Computed values

- Zr migration along the Σ5 (210)[001] symmetric tilt grain boundary in fcc Rh: DFT (PBEsol) (remark: the same calculation in r2SCAN missed its lab check) diffusion barrier of the Zr_RhV_Rh pair along [001] 2.28 eV, diffusion barrier of the Zr_RhV_Rh pair along [1$\bar{2}$0] 2.64 eV, migration energy of the Zr interstitial or interstitialcy along [001] 1.85 eV, migration energy of the Zr interstitial or interstitialcy along [1$\bar{2}$0] 2.32 eV